* GaN(0001) with three OH and one H2O per four top-layer Ga atoms, one on each, etch step *Ga + *OH + HF(g) + H2O(g) → *Ga-F + H2O(g) + H2O(g) (HF turning OH into H2O, with H2O as the proton's relay), cell area 1.05 nm²: r2SCAN+rVV10 (remark: not checked against measurements; a barrierless path may exist; a lower path may exist; the polar slab has an unscreened field; the surface is metastable, as it has a lower form) ETS − E_separated reactants -0.95 eV, activation energy of the reverse reaction, measured from an intermediate 0.49 eV
* amorphous InGaZnO_x (In/Ga/Zn molar ratio 5/1/6), O atom (bonded to 2 In, 1 Ga and 1 Zn; 3.97 Å from the defect) at interstitial H (charge +1; as a hydroxyl; nearest metals Zn at 2.4 Å, Zn at 2.6 Å, In at 2.7 Å, In at 2.9 Å and Zn at 3.0 Å): DFT (r2SCAN) (remark: such values missed their lab check; a learned potential made the glass) ¹⁷O quadrupolar coupling constant C_Q -2.29 MHz, quadrupolar asymmetry parameter ηQ 0.59
* the gas-phase dissociative electron attachment e⁻ + FeCpMe(CO) → FeCp(CO)⁻ + CH3: PBE0-D3(BJ)//ωB97X-D3(BJ) (remark: not checked against measurements) 0 K thermochemical limit for the reaction 1.16 eV
* the aqueous cleavage of the Si-N bond of Si(NHSiH3)3-NH2 (a cluster model of silicon nitride) by H2O2 (keeping its O-O bond), 3 further explicit waters, etchant at 1 mol/L, associative path: r2SCAN-D4/SMD//B3LYP-D4 (remark: this method missed its lab check; the change with temperature is unreliable; ωB97M-V's Si-N barriers are far below those from measured etch rates) base-10 logarithm of the per-bond Eyring rate in s⁻¹ at 80 °C and an etchant concentration of 1 mol L⁻¹ 4.6
* hydroxylated monoclinic ZrO2(-111), with 4.5 bridging OH per nm², bis(ethylcyclopentadienyl)ruthenium adsorbed on a full inhibitor layer of trimethoxy(propyl)silane (bound by Si(nPr)(OMe)3 + H* → SiC5H13O2* + CH4O; 2.3 per nm²), less one molecule per cell,, 1.33 nm² cell: transition-state theory on r2SCAN+rVV10 (remark: not checked against measurements; with estimated vibrations) Arrhenius activation energy for molecular desorption (250 °C) 1.08 eV, log10 of the pre-exponential factor for molecular desorption in s⁻¹ at 250 °C 18.2, common logarithm of k_des in s⁻¹ for the molecularly adsorbed species leaving intact at 150 °C 5.3, common logarithm of k_des in s⁻¹ for the molecularly adsorbed species leaving intact at 250 °C 7.8, common logarithm of k_des in s⁻¹ for the molecularly adsorbed species leaving intact at 350 °C 9.5
* bare TiN(100), inhibitor layer of butyl(dimethylamino)dimethylsilane (bound by SiMe2(nBu)(NMe2) → SiC8H20N* + ½ H2), 1.78 nm² cell, 0.6 molecules per nm²: r2SCAN+rVV10 (remark: this layer may not form) projected vdW area of the molecules per unit surface area, overlaps counted once 0.33, largest opening diameter 7.8 Å, mean top-atom height of the adsorbed molecules above the surface 5.5 Å
* InGaZnO4 (amorphous, quench rate = 270 K/ps), Ga atom (bonded to 5 O; 3.88 Å from the defect) at an O vacancy holding two H (charge 0; as two H on metals; the missing O was bonded to 3 Zn; nearest metals Zn at 1.6 Å, Zn at 2.1 Å, Zn at 2.3 Å, Zn at 3.1 Å and In at 3.7 Å): DFT (r2SCAN) (remark: such values missed their lab check; a learned potential made the glass) C_Q (e²qQ/h) of ⁷¹Ga 9.6 MHz, quadrupolar asymmetry parameter ηQ 0.61
* a-InZnO (In:Zn = 1:5), In atom (neighbours O at 2.08, 2.09, 2.17, 2.18 and 2.25 Å; nearest metal Zn at 2.92 Å), quenched sample no. 1, free of defects: LAK ΔSCF on r2SCAN geometries (remark: not checked against measurements; a learned potential made the glass) EB(In 3d) − ⟨EB(In 3d, defect-free film)⟩ -0.13 eV
* Cl⁺ + O + 2e⁻ channel in the electron ionization of gas-phase ClO: B2GP-PLYP-D3(BJ)//ωB97X-D3(BJ) (remark: not checked against measurements) 0 K thermochemical limit for the reaction 15.41 eV
* clean β-Si3N4(0001) surface, O atom (in OH; bonded to H, and to Si of the surface; donating an H bond to N) of reacted acetic acid (split into C2H3O (on N and Si) and OH (on Si)), areal coverage of 0.67 per square nanometer: r2SCAN+rVV10 (remark: the surface is metastable, as it has a lower form; other products may be lower) O-H bond distance 0.99 Å, O–Si bond length to the surface 1.60 Å, H···N distance of the donated hydrogen bond 1.78 Å, height h above the top non-H atom of the adsorbate-free slab 1.1 Å
* formation of the Ir(OH)2⁺/OH⁻ ion pair in electron collisions with free Ir(OH)3 molecules: CCSD(T)//ωB97X-D3(BJ) (remark: not checked against measurements; includes a large, rough spin-orbit shift) 0 K thermochemical limit for the reaction 9.92 eV
* Si, tin substitutional complexed with a zinc substitutional, charge -1, spin 1/2, about C3v symmetry, nucleus: Si with 4 Si at 2.35 to 2.36 Å, 5.99 Å from the atom with the most spin, mean of 3 alike: PBEsol on HSE06 geometries (remark: the isotropic part lacks core polarization) ²⁹Si isotropic hyperfine coupling constant -8.48 MHz, silicon-29 dipolar hyperfine coupling constant (A∥ − A_iso)/2 -1.67 MHz
* baddeleyite-type HfO2, hafnium-site molybdenum, charge -2, spin 1, about C1 symmetry, nucleus: Mo with 6 O at 2.06 to 2.36 Å, part of the defect and with the most spin: hybrid DFT (HSE06) (remark: transition-metal guests' couplings missed their lab check; this charge is never the stable one; the orbital term is left out, and may be large) ⁹⁵Mo principal hyperfine coupling constant of smallest magnitude 84.5 MHz, ⁹⁵Mo principal hyperfine coupling constant of intermediate magnitude 116 MHz, ⁹⁵Mo hyperfine A-tensor eigenvalue with the largest absolute value 127 MHz, core-polarization contribution to the isotropic ⁹⁵Mo hyperfine constant 18.2 MHz
* single Ru atom adsorbed on the Ta(110) surface at a biaxial tensile strain of 3%: RPBE (remark: the same calculation in r2SCAN+rVV10 missed its lab check on metal adatoms) adatom adsorption energy E_ads (gas-phase atom as zero, negative if bound) -6.399 eV
* 4H-SiC(0001) with a monolayer of H (one on each outermost Si atom), etch step (*C)3SiF + HF(g) → (*C)2SiF2 + *CH (HF breaking the Si-C back bond), in-plane cell area of 0.98 nm²: r2SCAN+rVV10 (remark: on the hexagonally stacked one of this polytype's two terraces; charges from the smooth valence density) overall Bader (AIM) charge on the atoms of gas-phase origin at the TS geometry -0.24 e, net charge of the gas-derived atoms from Bader analysis of the adsorbed product state -0.99 e
* F at the Σ3 (111)[1-10] symmetric tilt grain boundary in bcc W, one solute atom per 0.70 nm²: DFT (PBEsol) (remark: only its sign in r2SCAN was checked against measurements) solute-induced change in the work of separation per solute atom in the Rice-Wang model, solute staying where cleavage leaves it (negative = embrittling) -3.43 eV
* SiH3SiH2 adsorbed on the Mo(110) surface precovered with 8.9 × 10^14 Cl atoms/cm², A = 1.12 nm²: rev-vdW-DF2 (remark: an adsorbed state may be short-lived) smallest bond length between Si of the adsorbate and Mo of the surface 2.52 Å, smallest bond length between H of the adsorbate and Mo of the surface 1.86 Å, maximum Si–H bond distance in the adsorbate 1.66 Å, Si–Si bond distance in the adsorbate 2.35 Å
* N adatom on free-standing monolayer 2H-MoTe2: r2SCAN+rVV10 + spin-orbit coupling (remark: the same atoms are lower as another defect; such values missed their lab check) (2+/+) double donor level above the valence band -0.49 eV, (2+/+) double donor level below the conduction band 1.53 eV, vacuum-aligned ε(+2/+1) -5.43 eV, (+/0) donor level above the valence band 0.19 eV, (+/0) donor level below the conduction band 0.85 eV, vacuum-aligned ε(+1/0) -4.76 eV
* NiSi2, A-type step on the (111) surface, fluorite structure, unreconstructed, terrace ending in a whole Si-Ni-Si layer, one layer high, from the vicinal (335) surface with terraces 12.1 Å wide, lowest-energy edge termination in PBEsol at midway chemical potentials, whose least coordinated atom is Si with 5 neighbours, stoichiometric, mean over the Ni atoms with 7 neighbours within 2.80 Å: DFT (PBEsol) outward displacement from the bulk position normal to the vicinal surface -0.03 Å, average change from bulk in the lengths of bonds to neighboring atoms -0.6 %, mean energy of the filled d states (EF set to zero) -3.16 eV
* Ruddlesden-Popper phase Sr2TiO4 with 1 Pb substituted for Sr in a cell of 4 formula units, stress-free, space group Cm: r2SCAN+rVV10 (remark: not checked against measurements) maximum displacement of oxygen atoms from their ideal sites 0.18 Å
* bare ruthenium(0001), reaction HfCp2Cl2 → Hf(C5H5)2Cl* + Cl* (HfCp2Cl2 = dichlorobis(cyclopentadienyl)hafnium) at a full inhibitor layer of butanethiol (bound by BuSH → C4H9S* + ½ H2; 5.7 per nm²), less one molecule per cell,, supercell area of 1.57 nm²: optB88-vdW//r2SCAN+rVV10 (remark: not checked against measurements; its electronic state is in doubt) energy of the transition state with respect to the separated reactants 1.61 eV, activation energy from the adsorbed state 2.43 eV, change in transition-state energy due to the inhibitor (inhibited − uninhibited, most favorable site on each) 3.15 eV
* reconstructed, initially bare β-Ga2O3(010) surface with 15.3 HCl/nm² adsorbed, cell area 1.37 nm²: r2SCAN+rVV10 (remark: a rebuilt layer, which a real surface needn't reach) average Bader charge before modification on lifted surface Ga bonded to 2 added Cl 1.97 e, mean Bader charge after the modification, lifted surface Ga bonded to 2 Cl of the added atoms 1.83 e, mean intact Ga–O back-bond length prior to modification for a raised surface Ga atom that binds 2 added Cl 1.905 Å, average length of the intact Ga–O back bonds after surface modification (lifted surface Ga bonded to 2 added Cl) 1.888 Å
* [In(C2H3N3)(H2O)5]³⁺(aq), octahedral, singlet, ligand bound by 1 ring N, protonated at ring N; ligand, in any protonation state: 1,2,4-triazole: ωB97M-V/SMD//B3LYP-D4 with no outer waters IAO net charge q(In) 1.71 e, intrinsic atomic orbital charge on the 1,2,4-triazole ligand 0.35 e, average IAO charge per water ligand 0.19 e, IAO charge on the most positive H 0.449 e
* (20-23) twin boundary of WC-structured TaN: DFT (r2SCAN) (remark: not checked against measurements; a lower structure may exist; the cut leaves faces that lie above the crystal's plain ones) W_sep 4.43 J/m2